{"formula": "(11-20) trigonal PdAu3Sn6 surface", "sg": "P3m1, no. 156", "case": "6.8 Å thick film", "xc": "r2SCAN", "density of states within about 0.2 eV of the Fermi energy [states/eV per atom]": 0.391}
{"formula": "B19 VPt", "xc": "PBEsol+DMFT", "largest long-lived d-shell local moment in the paramagnetic state [Bohr magnetons]": 0.480, "max. d-shell μ_inst [Bohr magnetons]": 1.968, "m*/m_band": 1.473}
{"formula": "rhombohedral CaNi2P2O8", "sg": "R-3, no. 148", "xc": "r²SCAN+rVV10", "maximum spin magnetic moment on a single atom [Bohr magnetons]": 1.696}
{"formula": "(1 0 0) orthorhombic SrMgZn2F8 surface", "sg": "Cmmm, no. 65", "case": "10.1 Å thick film", "xc": "HSE06", "calculated min. direct gap [eV]": 5.918}